{"compound": "dissociation of an isolated (CF3)2CHOH molecule into CF3CH(CF2)OH and F⁻ upon capture of a free electron", "system": "parent molecule: hexafluoroisopropanol", "method": "r2SCAN-D4//ωB97X-D3(BJ)", "remark": "not checked against measurements", "0 K thermochemical threshold energy [eV]": 1.89}
{"compound": "gas-phase dissociative electron attachment e⁻ + SiH2(NMe3) → SiH(NMe3)⁻ (as loosely held pieces) + H", "method": "B2GP-PLYP-D3(BJ)//ωB97X-D3(BJ)", "remark": "not checked against measurements; a ground state's spin is unsure", "0 K thermochemical threshold energy [eV]": 3.26}
{"compound": "the gas-phase dissociative ionization e⁻ + Si(vinyl)4 → Si(vinyl)3⁺ + C2H3 + 2 e⁻", "method": "r2SCAN-D4//ωB97X-D3(BJ)", "remark": "not checked against measurements", "0 K thermochemical threshold energy [eV]": 9.85}
{"compound": "gas-phase dissociative electron attachment e⁻ + Si(OH)2(OMe)2 → Si(OH)(OMe)2 + OH⁻", "method": "CCSD(T)//ωB97X-D3(BJ)", "remark": "not checked against measurements", "0 K thermochemical threshold energy [eV]": 4.16}